First-principles data

At the DD-RSH-CAM level, Al at the Ge position in orthorhombic Ge$_{2}$N$_{2}$O [Cmc2$_{1}$, #36] (remark: further charges may be stable) shows a transition level above valence band (0/-1) of 2.05 eV and a transition level below conduction band (0/-1) of 3.67 eV.

At the r2SCAN+rVV10 with HSE06 band edges level, a Bi vacancy in monoclinic BiGaTe [Cm, #8] (2a position with (x, y, z) = (0, 0, 0)) shows a zero phonon line (hole capture at charge -1) of 0.92 eV, a relaxation energy (hole capture at charge -1) of 0.12 eV, a mean phonon energy (hole capture at charge -1) of 12 meV, a lower bound on the Huang Rhys factor (hole capture at charge -1) of 9.7, a classical barrier to nonradiative capture (hole capture at charge -1) of 1.36 eV and an emission peak if radiative (hole capture at charge -1) of 0.81 eV.

At the HSE06 level, the (110) surface of C14H16N2O8Zn [P-1] (ending in 2 H (out of 3 H) over H, from the bulk band edges) shows an electron affinity of 3.61 eV.

According to r2SCAN+rVV10, monoclinic P$_{2}$Tl [P2$_{1}$/c, #14] has a computed least direct gap with spin-orbit coupling of 0.25 eV.

According to r2SCAN+rVV10 with HSE06 band edges, P at the As position in monoclinic As$_{4}$Si$_{2}$Sr$_{3}$ [C2/c, #15] (at (0.25, 0.2, 0.28), Wyckoff 8f, defect E$_{form}$ minimized over allowed chemical potentials) has a formation energy with Fermi level in mid gap of 0.01 eV.

At the r2SCAN with HSE06 band edges level, Al at the Si position in monoclinic Ba$_{2}$MgO$_{7}$Si$_{2}$ (remark: further charges may be stable) shows a transition level above valence band (0/-1) of 1.86 eV and a transition level below conduction band (0/-1) of 4.39 eV.

At the r2SCAN+rVV10 level, the (1 0 $\bar{1}$) surface of monoclinic S$_{3}$Ti [P2$_{1}$/m, #11] (outermost layer half a layer of S, subsurface Ti, half a layer of S and S, from the bulk band edges) shows an electron affinity of 4.88 eV.

At the r2SCAN level, vacancy-mediated Mg diffusion on the Cu sublattice in cubic Cu [Fm$\bar{3}$m, #225] (fcc) shows a migration barrier (in all three dimensions) of 0.81 eV, a top of the highest hop in which the guest moves of 0.34 eV, an activation energy of diffusion of 1.82 eV, a vacancy formation energy of 1.18 eV and a solute-vacancy binding energy (positive if they attract) of 0.17 eV.